First-principles data

Crystal  Space group  Method  DOS at the Fermi level [per eV per atom]
monoclinic Cr₂Rh₃Ir₃  Pm, no. 6  r²SCAN  0.90